DFT results

- C (carbon) (Fd-3m, cubic), substitutional Cl (Cl_C), charge -1, spin 1, about C2v symmetry, nucleus: C with 4 C at 1.53 to 1.54 Å, 3.72 Å from the atom with the most spin, mean of 4 alike: r2SCAN on HSE06 geometries spin-up minus spin-down electron count in the atom's Voronoi cell 0.011 electrons
- hexagonal La2O3 (P-3m1), Al on La's site, charge +1, spin 1/2, about Cs symmetry, nucleus: La with 7 O at 2.34 to 2.80 Å, 2.8 Å from the atom with the most spin, mean of 2 alike: r2SCAN on HSE06 geometries spin-up minus spin-down electron count in the atom's Voronoi cell -0.006 electrons
- alpha-quartz silica, complex of interstitial O and interstitial O (Oᵢ–Oᵢ), charge -1, spin 1/2, about C1 symmetry, nucleus: Si with 4 O at 1.61 to 1.62 Å, 2.92 Å from the atom with the most spin: PBEsol on HSE06 geometries spin-up minus spin-down electron count in the atom's Voronoi cell 0.001 electrons
- 4H-silicon carbide (P6₃mc, hexagonal), complex of O incorporated on the C sublattice and O incorporated on the C sublattice (O_C–O_C), 4H polytype, charge -1, spin 1/2, on the hexagonal site of C and the hexagonal site of C, about C1 symmetry, nucleus: Si with 1 O at 1.67 Å, 2 C at 1.87 to 1.88 Å and 1 Si at 2.35 Å, 2.92 Å from the atom with the most spin: r2SCAN on HSE06 geometries spin-up minus spin-down electron count in the atom's Voronoi cell 0.054 electrons
- beta-Si3N4 (P63/m), O on N's site next to interstitial O, charge 0, spin 1/2, on the N site with 3 Si at a mean 1.73 Å, about Cs symmetry, nucleus: Si with 4 N at 1.71 to 1.77 Å, 2.92 Å from the atom with the most spin, mean of 2 alike: HSE06 spin-up minus spin-down electron count in the atom's Voronoi cell 0.001 electrons, l = 0 projected spin population in the atom's PAW sphere -0.001 electrons, PAW-sphere p spin population of the atom -0.002 electrons, d-orbital spin population in the atom's PAW sphere 0.002 electrons
- zinc-blende SiGe (F-43m), interstitial Si, an ordered alloy, charge +1, spin 1/2, about C1 symmetry, nucleus: Si with 1 Si at 2.34 Å and 3 Ge at 2.40 to 2.41 Å, 3.39 Å from the atom with the most spin: DD-PBE0 on HSE06 geometries (remark: this charge is never the stable one; sensitive to the k-mesh) spin-up minus spin-down electron count in the atom's Voronoi cell 0.026 electrons
- Si (silicon), Ru at an interstitial site (Ruᵢ), charge -1, spin 1/2, about D2d symmetry, nucleus: Si with 4 Si at 2.35 to 2.36 Å, 5.94 Å from the atom with the most spin, mean of 4 alike: PBEsol on HSE06 geometries spin-up minus spin-down electron count in the atom's Voronoi cell 0.000 electrons
- ferroelectric orthorhombic hafnium oxide, oxygen divacancy (V_O–V_O), charge +1, spin 1/2, on the O site with 3 Hf at a mean 2.10 Å and the O site with 4 Hf at a mean 2.18 Å, about C1 symmetry, nucleus: Hf with 6 O at 2.10 to 2.21 Å, with the most spin: DD-PBE0 on HSE06 geometries (remark: the electron may be partly the host's own) spin-up minus spin-down electron count in the atom's Voronoi cell 0.211 electrons